gas-phase addition pathway from MoO2Br2 + NH3 to Mo(NH2O)(OH)Br2 by r2SCAN-D4//ωB97X-D3(BJ) (remark: not checked against measurements; part of the path wasn't followed, so the barrier may be higher) => enthalpy change from the isolated reactants to the transition state of step 1 of 2 on the S = 1 surface at 298 K 280.5 kJ mol⁻¹
SiMe3Cl adsorbed on fluorinated monoclinic HfO2(001), with 7.6 bridging F per nm², coverage 0.95 per nm², intact by rev-vdW-DF2//r2SCAN+rVV10 (remark: not checked against measurements; one of several forms of this termination; the surface is metastable, as it has a lower form; at best metastable, as a reacted form is lower in r2SCAN+rVV10) => adsorption energy (negative if bound) -0.68 eV
carbon at the coincidence-lattice interface of rhodium (111) with the nitrogen-terminated (111) face of TiN, one solute atom per 1.00 nm², matched at 16:13 surface cells, rotated by 13.9°, TiN strained by -0.4% and -0.4% by r2SCAN (remark: not checked against measurements; an idealized interface, with no sites tried inside the TiN; the host has moments that may be an artifact) => E_seg^FS, interstitial solute from bulk Rh to the Rh fracture surface (negative = bound) -0.79 eV
gaseous InMe2(OPh)⁻, doublet, anion of: dimethyl(phenoxo)indium by ωB97X-D3(BJ) => distance between the central In atom and a coordinating C atom 2.204 Å, d(In–O) 2.164 Å, C–In–C valence angle 114 °, smallest angle subtended at indium by its carbon and oxygen neighbours 98 °, largest angle subtended at In by C and O 102 °
InGaZnO4 [P2/m, monoclinic], Li_Zn defect, with its cations ordered, net spin 2 μB at charge +1 and 1 μB at charge 0 by HSE06 => mass-weighted atomic displacement between the relaxed +1 and 0 charge states 2.71 amu^½ Å, ΔR_max between charge states +1 and 0 0.15 Å
cubic In2O3, V_In-Mg_In pair, charge 0, spin 1, on the In site with 6 O at a mean 2.18 Å and the In site with 6 O at a mean 2.19 Å, about C1 symmetry, nucleus: In with 5 O at 2.09 to 2.16 Å, 3.71 Å from the atom with the most spin by DD-PBE0 on HSE06 geometries (remark: the isotropic part lacks core polarization) => A_iso(¹¹⁵In) -9.32 MHz, ¹¹⁵In anisotropic HF coupling A_aniso (A∥ = A_iso + 2A_aniso) 0.73 MHz
electron-induced dipolar dissociation of gaseous CF2ClBr into Br⁻ and CF2Cl⁺ by CCSD(T)//ωB97X-D3(BJ) (remark: not checked against measurements) => reaction threshold energy from thermochemistry at 0 K 7.99 eV
AlCl* on Al-terminated Al3Ti(110) by detailed balance with unit sticking on RPBE//rev-vdW-DF2 (remark: the same calculation in rev-vdW-DF2 missed its lab check on binding energies) => log10 k_des (s⁻¹) at 200 °C -2.6, log10 k_des (s⁻¹) at 300 °C 0.5, log10 k_des (s⁻¹) at 400 °C 2.7
dissociation step *Al(CH3)F → *AlF + *CH3 on the (111) facet of Mo by harmonic transition-state theory on RPBE//rev-vdW-DF2 => log₁₀ of the forward rate constant kf (s⁻¹) at 200 °C 9.4, log₁₀ of the forward rate constant kf (s⁻¹) at 300 °C 10.2, log₁₀ of the forward rate constant kf (s⁻¹) at 400 °C 10.8, lg(k_rev/s⁻¹) at 300 °C, site-normalised, unit coverages 10.7
Ti3Pt5 [Ibam, orthorhombic], r2SCAN structure, axes a < c < b by PBEsol => mean Fermi velocity vF 2.63 ×10⁵ m/s
a-SiO2 with 4.1 OH/nm², etch step (*O)2Si(OH)2 + HF(g) + H2O(g) → (*O)2SiF(OH) + H2O(g) + H2O(g) (HF replacing OH, with H2O as the proton's relay), at a site where one Si atom starts bonded to O at 1.60, O at 1.63, O at 1.64, O at 1.64 Å, 1.45 nm² cell by r2SCAN+rVV10 (remark: one patch of a glass that a learned potential made; one site of one small amorphous model; the surface is metastable, as it has a lower form) => product-state length of the new Si-F bond 1.59 Å
AlN(10-10) with 1 ML NH2 atop surface Al and 1 ML H atop surface N (one per site), band of the antisymmetric N-H stretch of weakly hydrogen-bonded NH2 bonded to Al (2 modes per cell) at the reacting site before the step N-H* + SiMe3(NMe2) → N-SiMe3* + HNMe2, 0.9 nm² cell by PBEsol (remark: not checked against measurements) => infrared band strength per cell for out-of-plane polarisation 1.5 km/mol
one Co atom adsorbed on two epitaxial Co monolayers constrained to the in-plane lattice of their Cu(111) substrate by transition-state theory on RPBE with PBEsol's prefactor (remark: not checked against measurements; the added element's arrangement is assumed) => single-path hopping rate in the most favorable direction at 25 °C 6.1e+10 s⁻¹, single-path hopping rate in the most favorable direction at 100 °C 1.3e+11 s⁻¹
adsorbed H2 on Ru(0001) (cyclopentadienyl precoverage 1.3 nm⁻²), 1.59 nm² cell by rev-vdW-DF2 => minimum adsorbate–surface H–Ru distance 1.72 Å, internal H-H bond length of the adsorbate 0.95 Å
loss of H⁻ from Co(O)H2 on gas-phase electron attachment to leave neutral Co(O)H by CCSD(T)//ωB97X-D3(BJ) (remark: not checked against measurements; some of this molecule's thresholds have a large triples correction; spin-contaminated; a species has a lower, rearranged form; the neutral has a lower form) => reaction threshold energy from thermochemistry at 0 K 0.87 eV
Ir(111) slab with a p(2×2) array of O adatoms in threefold fcc positions (¼ monolayer), C atom (in C4H10AlO; bonded to 3 H and Al) of reacted AlMe2(OiPr) (split into C4H10AlO (on Ir and O) and CH3 (on O)), coverage 0.98 per nm² by PBEsol ΔSCF on r2SCAN+rVV10 geometries (remark: not checked against measurements; other products may be lower) => C 1s BE shift referenced to C with 3 H and one Al as bonded neighbours in Me2Al(OiPr) vapour, after addition of the adsorbate-free substrate's work function -0.79 eV
gaseous CuF2, name: copper difluoride by ωB97X-D3(BJ) => distance between the central Cu atom and a coordinating F atom 1.730 Å, F–Cu–F valence angle 180 °
N on O's site with added H near the interface of amorphous Al2O3 on bixbyite In2O3(001), 0.1 Å into the bixbyite In2O3 from interface 1 by HISS (remark: one site in one model; a metastable level in HSE06; the passivant doesn't stay bonded at the defect; includes a wider rearrangement of the stack; the same calculation in HSE06 missed its lab check) => +4/+3 transition level above the VBM of bixbyite In2O3 1.72 eV, +3/+2 transition level above the VBM of bixbyite In2O3 1.92 eV, +2/+1 transition level above the VBM of bixbyite In2O3 1.70 eV
gas-phase dissociative electron attachment e⁻ + GaMe3(PH3) → GaMe3⁻ + PH3 by CCSD(T)//ωB97X-D3(BJ) (remark: not checked against measurements) => reaction threshold energy from thermochemistry at 0 K 0.41 eV
clean tungsten (110) surface, reaction SiMe3(NEt2) → C7H18NSi* + H* (by C-H scission; SiMe3(NEt2) = (diethylamino)trimethylsilane), 1.13 nm² cell, gas at 10 Pa by transition-state theory on rev-vdW-DF2//r2SCAN+rVV10 (remark: this method missed its lab check on sticking probabilities) => Arrhenius activation energy of the reaction from the adsorbed state at 250 °C 0.30 eV, log10[k(250 °C)/s⁻¹] for the adsorbed precursor state reacting 8.9, log10 of the backward rate constant (s⁻¹) at 250 °C -0.2, lg of the reactive collision probability at the surface at 250 °C -1.7
amorphous In-Ga-O with In:Ga = 2:1, O atom (bonded to 2 In and 1 Ga; 2.84 Å from the defect) at an O vacancy (charge +2; the missing O was bonded to 3 In and 1 Ga; nearest metals Ga at 2.1 Å, In at 2.4 Å, In at 2.6 Å, Ga at 3.2 Å and In at 3.3 Å) by r2SCAN (remark: such values missed their lab check; a learned potential made the glass) => ¹⁷O QCC (C_Q) 5.13 MHz, asymmetry parameter of the nuclear quadrupole interaction 0.29
amorphous 1:1:4 indium-gallium-zinc oxide, In atom (neighbours O at 2.04, 2.15, 2.16, 2.23 and 2.38 Å; nearest metal Zn at 3.08 Å; 2.85 Å from the defect) at interstitial H (charge +1; as a hydroxyl; nearest metals In at 2.5 Å, Zn at 2.5 Å, Zn at 2.5 Å, Zn at 2.7 Å and In at 2.8 Å) by r2SCAN (remark: not checked against measurements; a learned potential made the glass; includes a lasting rearrangement of the glass; without the cell's charged background, about 0.2 eV higher per unit of positive charge; with the core hole its sign may differ) => In 1s binding energy shift without final-state effects, relative to the In average in the defect-free film 0.11 eV, defect-induced initial-state shift in the In 1s binding energy of the same atom 0.40 eV
gas-phase reaction Ti(NMe2)3(OEt) → Ti(NMe2)2(OEt) + NMe2 by CCSD(T)//PBE0-D3(BJ) (remark: not checked against measurements) => BDE at 298 K 340.3 kJ mol⁻¹
layered hexagonal AlN doped with 4.17 cat% Y, held flat, stress-free, one quasi-random Al46Y2N48 cell by r2SCAN+rVV10 (remark: not checked against measurements) => total energy relative to the wurtzite structure 221.7 meV per formula unit
surface reaction SiI2N(C(CH3)(NCH3))(CH3)(ads) → SiIN(C(CH3)(NCH3))(CH3)(ads) + I(ads) on δ-Ni2Si(100) (Ni termination, b < a < c setting) by rev-vdW-DF2 (remark: this method missed its lab check) => reaction barrier measured from the adsorbed reactant 0.06 eV
gas-phase reaction Zr(OMe)4 → ZrH(OMe)3 + HCHO by PBE0-D3(BJ) (remark: not checked against measurements) => reaction enthalpy change, ΔH_rxn (298 K) 259.3 kJ mol⁻¹, entropy of reaction at 298 K and 1 bar 159 J/(mol K)
baddeleyite (ZrO2), Hg_Zr defect, net spin 1 μB at charge -1 and 0 μB at charge -2 by DD-r2SCAN (remark: one charge is never the lowest (negative U); such values missed their lab check) => relaxation energy in charge state -1, from the equilibrium geometry of charge state -2 0.85 eV, Huang-Rhys parameter for charge state -1, from the relaxed geometry of charge state -2 24, effective vibrational energy ħΩ of the charge -1 state along the -1/-2 configuration coordinate 28 meV, relaxation energy in charge state -2, from the equilibrium geometry of charge state -1 0.98 eV, Huang-Rhys parameter for charge state -2, from the relaxed geometry of charge state -1 27, effective vibrational energy ħΩ of the charge -2 state along the -1/-2 configuration coordinate 29 meV
wurtzite-structure GaN with 33.3% of its cation sites occupied by Y, (0001) film at +3% biaxial strain, one quasi-random Ga32Y16N48 cell by PBEsol (remark: not checked against measurements) => a-axis lattice parameter 3.499 Å, cell parameter c 5.122 Å
reaction of the HF2⁻ anion with Ga(OH)2(H2O)–OGa(OH)2(H2O) (model compound for Ga2O3) that cleaves the Ga–O linkage in water, 3 further explicit waters, etchant at 1 mol/L, a path on which the metal first binds the new group by ωB97M-V/C-PCM//B3LYP-D4 (remark: this method missed its lab check; includes the metal's uptake of water; the metal may hold too few waters; forms with a further bridge, which can be much lower, were left out) => Gibbs free energy of the reactant complex relative to the separated reactants at 25 °C 4.3 kJ mol⁻¹, free energy of intermediate 1 (bond not yet cleaved, new ligand other than water bound to the metal) at 25 °C with respect to the separated reactants -18.7 kJ mol⁻¹, Gibbs free energy of the second intermediate (bond intact, new non-water ligand on the metal) relative to the separated reactants at 25 °C -57.5 kJ mol⁻¹, relative Gibbs energy of the post-reaction complex (25 °C, separated reactants as zero) -33.0 kJ mol⁻¹
full-Heusler LuPd2Sn, r2SCAN structure by r2SCAN + spin-orbit coupling + Boltzmann transport with a constant mean free path (remark: not checked against measurements) => orbital magnetoresistance with the field perpendicular to the current (three-axis average, field × mean free path = 100 T nm) 1.1 %, orbital magnetoresistance with the field perpendicular to the current (three-axis average, field × mean free path = 1000 T nm) 35 %, orbital Δρ/ρ (B ∥ I, three-axis average, Bℓ = 100 T nm) 0.84 %, orbital Δρ/ρ (B ∥ I, three-axis average, Bℓ = 1000 T nm) 23 %
Os [P63/mmc, hexagonal], O_i defect, under 1 bar of O2, if no compound forms by PBEsol on rescaled r2SCAN geometries (remark: the same calculation in r2SCAN missed its lab check on heats of solution) => log10 of the equilibrium concentration of dissolved O in atoms per host atom at 100 °C -39.7, log10 of the equilibrium concentration of dissolved O in atoms per host atom at 400 °C -24.2, log10 of the equilibrium concentration of dissolved O in atoms per host atom at 800 °C -17.0
homogeneous gas reaction in which WF6 and BCl3 swap ligands to yield WClF5 and BCl2F by ωB97M-V//ωB97X-D3(BJ) (remark: not checked against measurements) => TS enthalpy at 298 K relative to separated reactants (singlet pathway, step 1 of 2) 76.1 kJ mol⁻¹